Calculated properties

Calculations on an unsupported (001) nanosheet comprising 6 cationic layers of t-Hf0.5Zr0.5O2 (P42/nmc) (indexed on a 3.6 × 3.6 × 5.2 Å cell, Hf and Zr in alternate planes, at +1.5% biaxial strain, bare, held to its symmetry) with HSE06 on r2SCAN+rVV10 geometries (remark: not checked against measurements; keeps its phase only while its symmetry is held) yield a surface energy γ (mean of both faces, relative to the equally strained crystal) of 1.30 J m⁻², an excess energy over the strain-free bulk monoclinic polymorph (P21/c) of 514.2 meV per cation and an absolute value of the vacuum-level discontinuity across the film of 0.00 eV.
Calculations on a freestanding ZrO2 membrane with (011) faces and 8 cation layers, derived from the monoclinic P21/c polymorph (clean film held at +3% biaxial lattice strain) with r2SCAN+rVV10 (remark: not checked against measurements) yield a surface energy γ (mean of both faces, relative to the equally strained crystal) of 1.67 J m⁻², an excess energy over the strain-free bulk monoclinic polymorph (P21/c) of 579.4 meV per cation, an excess energy of the equally strained parent bulk over the zero-strain bulk monoclinic polymorph (P21/c) of 55.4 meV per cation and an absolute value of the vacuum-level discontinuity across the film of 0.00 eV.
With LDA on r2SCAN+rVV10 geometries, we obtain for a freestanding HfO2 membrane with (-101) faces and 8 cation layers, derived from the monoclinic P21/c polymorph (surface loading of 1 NH3 for every 35 Å² of each face) (remark: not checked against measurements) a surface energy γ (mean of both faces, relative to the crystal and free NH3 at 0 K) of 1.01 J m⁻², a relative energy (references: bulk monoclinic P21/c and free NH3, 0 K) of 272.4 meV per cation and an average adsorption energy E_ads per NH3 molecule, referenced to the clean slab (negative if favourable) of -1.531 eV.